DFT-PBEsol predicts that neutral boron in an interstitial position in AuNiSb in #216 (24-atom supercell, referenced to the pure elements) has a formation energy E_f of 1.96 eV. DFT (LDA) predicts that a neutral Pt vacancy (next to 6 Se) in Pt2Se3 in C2/m (30-atom cell, Se-rich) (remark: doubtful: it includes the strain energy of another functional's geometry) has a formation energy E_f of 2.23 eV. SevenNet-0 (machine-learned potential) predicts that a neutral potassium-site vacancy in K2Na3AuO4 in #12 (30-atom supercell, referenced to the pure elements) has a formation energy E_f of 1.50 eV. HSE06+D3(BJ) predicts that a neutral Hf vacancy in HfSbSe4 in C2/m (36-atom cell, from the pure elements) (remark: doubtful: it includes the strain energy of another functional's geometry) has a formation energy E_f of 8.18 eV. DFT-r2SCAN predicts that a neutral gadolinium-site vacancy (site 2 of 2) in Gd2ZnO4 in #12 (28-atom supercell, referenced to the pure elements) (remark: doubtful: the cell isn't fully relaxed) has a formation energy E_f of 13.94 eV. DFT (LDA) gives a neutral Pb vacancy in MgPb2SnS4 in P-1 (32-atom cell, from the pure elements) (remark: doubtful: it includes the strain energy of another functional's geometry) a formation energy E_f of 1.94 eV. r2SCAN+rVV10 predicts that neutral hydrogen in an interstitial position in Ba2VPO7 in #8 (33-atom supercell, referenced to the pure elements) has a formation energy E_f of 0.23 eV. DFT-HSE06 gives a neutral niobium-site vacancy in Ta2Nb in #139 (27-atom supercell, Nb-rich conditions) (remark: doubtful: it includes the strain energy of another functional's geometry) a formation energy E_f of 3.32 eV. DFT-PBEsol predicts that a neutral Al vacancy in ZrRuIrAl in F-43m (32-atom cell, from the pure elements) has a formation energy E_f of 4.61 eV. PET-OMat-S (machine-learned potential) gives neutral antisite nickel on the germanium sublattice (site 1 of 5) in Ti5Pt4NiGe5 in #8 (45-atom supercell, referenced to the pure elements) a formation energy E_f of 2.34 eV. r2SCAN+rVV10 gives a neutral native oxygen interstitial in Ba2ScTaO6 in #123 (40-atom supercell, referenced to the pure elements) a formation energy E_f of 0.78 eV. DFT-HSE06 predicts that a neutral O vacancy (site 1 of 4) in CaPbTi2O6 in Amm2 (30-atom cell, from the pure elements) has a formation energy E_f of 5.87 eV. r2SCAN+rVV10 gives neutral antisite sulfur on the tellurium sublattice in PtSTe in #12 (36-atom supercell, referenced to the pure elements) a formation energy E_f of 0.02 eV. DFT-PBEsol predicts that a neutral Ir-on-La antisite in La2IrAu3Al4 in P-4m2 (30-atom cell, from the pure elements) has a formation energy E_f of 4.18 eV. SevenNet-l3i5 (machine-learned potential) predicts that neutral antisite magnesium on the cadmium sublattice (site 1 of 3) in MgCd5Te6 in #115 (24-atom supercell, referenced to the pure elements) has a formation energy E_f of -0.81 eV. DFT-PBEsol gives a neutral Fe vacancy (next to 6 Fe and 2 Pt) in Fe7Pt in Im-3m (32-atom cell, Pt-rich) a formation energy E_f of 1.97 eV. DFT-PBEsol gives a neutral tellurium-site vacancy (site 5 of 5) in Zn6SeTe5 in #8 (36-atom supercell, referenced to the pure elements) a formation energy E_f of 2.99 eV. DFT-PBEsol gives a neutral tantalum-site vacancy (site 2 of 3) in Ta3Nb2TiC6 in #1 (24-atom supercell, referenced to the pure elements) (remark: doubtful: it relaxed to a cell whose proportions differ from the given one's by over 8%) a formation energy E_f of 5.31 eV. DFT-r2SCAN gives neutral antisite palladium on the copper sublattice in Pt8PdCu2 in #2 (33-atom supercell, referenced to the pure elements) a formation energy E_f of 0.32 eV. PET-OMat-S (machine-learned potential) gives neutral antisite lithium on the scandium sublattice in LiScNiSi in #216 (32-atom supercell, referenced to the pure elements) a formation energy E_f of 1.19 eV. DFT (LDA) predicts that a neutral Ga vacancy (site 5 of 7) in InGa7P2As6 in P1 (32-atom cell, from the pure elements) (remark: doubtful: it includes the strain energy of another functional's geometry) has a formation energy E_f of 3.73 eV. PET-OMat-S (machine-learned potential) predicts that a neutral silicon-site vacancy in Ti3VSi2Ge2 in #47 (32-atom supercell, referenced to the pure elements) has a formation energy E_f of 1.59 eV. TPSS predicts that neutral antisite indium on the phosphorus sublattice (site 7 of 7) in In5Al3P7Sb in #6 (32-atom supercell, referenced to the pure elements) (remark: doubtful: it includes the strain energy of another functional's geometry) has a formation energy E_f of 2.59 eV. SOGGA gives a neutral indium-site vacancy (next to 2 N) in In4NAs3 in #38 (32-atom supercell, referenced to the pure elements) (remark: doubtful: it includes the strain energy of another functional's geometry) a formation energy E_f of 2.27 eV.